Computed values

| Formula | Space group | Theory | Density of states within about 0.2 eV of the Fermi level [states/eV per atom] |
|---|---|---|---|
| ZrW2S2Se4 | #164 | r2SCAN meta-GGA | 0.321 |